Simulation summary

a-InGaZnO<sub>4</sub> at a low density of 5.53 g/cm³, In atom (with a share of the trapped electrons; neighbours O at 2.09, 2.23, 2.31 and 2.42 Å; nearest metal Zn at 2.79 Å; 1.69 Å from the defect) at an O vacancy with one H 2.7 Å away (charge -1; as H on metal; the missing O was bonded to 2 In and 1 Zn; the metals nearest to the vacant site are Zn at 1.7 Å, In at 1.7 Å, In at 2.3 Å, Zn at 3.2 Å and In at 3.3 Å) | r2SCAN (remark: not checked against measurements; a learned potential made the glass; metals trap two of the electrons, and in HSE06 such forms are almost never as stable as charge +1; without the cell's charged background, about 0.2 eV higher per unit of positive charge; with the core hole its sign may differ) | initial-state In 1s binding-energy shift (relative to its element's mean in the defect-free film): 0.07 eV | initial-state In 1s binding-energy shift (relative to the same atom without the defect): 0.03 eV